First-principles data

Within DFT (r2SCAN), orthorhombic ZrMnAgO4 in Imma is found to have a total magnetic moment per atom of 0.00 Bohr magnetons per atom.

monoclinic Mn3ZrLi2O8 in Cc was studied in PBE+U, where its total magnetic moment per atom equals 0.00 Bohr magnetons per atom.

trigonal TiCr5La3O14 in P321 was studied in PBE+U, where its total magnetic moment per atom equals 0.65 Bohr magnetons per atom.

Within DFT (PBEsol), a sheet of Fe2PCl (+1% uniaxial strain along a shortest lattice vector, other dimensions held) is found to have a total magnetic moment per atom of 1.08 Bohr magnetons per atom.